According to r2SCANh, Mo2O3 in R-3c has an E_form of -1.86 eV/atom.

At the r²SCAN level, V12Ni in #166 shows an E_form of 0.05 eV/atom.